First-principles data

Within r2SCAN, orthorhombic SrCaZnP2 (Cmc21, #36) is found to have a K/μ of 1.53, a longitudinal speed of sound of 4.97 km/s, a sound velocity vT (shear mode) of 2.94 km/s, a mean sound velocity vm of 3.25 km/s, a Debye temperature TD of 333 K and a minimum lattice thermal conductivity of 0.71 W/m-K.